WMg3N4 (C2/m) ((001)-plane biaxial strain: -0.5%) was studied in mTASK, where its hole mass (harmonic mean over directions) equals 0.804 m_e. Within TM, TiNi4Al5 (P4/mmm) is found to have a density of states within about 0.2 eV of the Fermi level of 0.503 states/eV per atom. Within AM05, Al5GaNi6 (Cmmm) is found to have a calculated band gap of 0.0 eV. Within PET-OMAD-S (machine-learned potential), ZnAg2SiSSe3 (Cc) is found to have a formation energy of -0.4 eV per atom. Within DFT-HSE06, TlY3 (Pm-3m) ((111)-plane biaxial strain: -0.75%) is found to have a lowest optical phonon at the zone centre (negative if imaginary) of 78.92 cm⁻¹. Fe2Ni5Mn (I4/mmm) was studied in DFT-PBEsol, where its density equals 8.822 g/cm³, its mean distance to the nearest neighbour equals 2.468 Å, its lattice constant a equals 3.508 Å, its lattice constant c equals 14.07 Å and its mean distance from the Fe site to its 12 nearest neighbours equals 2.475 Å. Within DFT-r2SCAN, SnAuPt7 (Imm2) is found to have a volume of 16 Å³ per atom. VNiLa2O6 (R-3) (at a pressure of 3 GPa) was studied in DFT-r2SCAN, where its volume equals 12 Å³ per atom.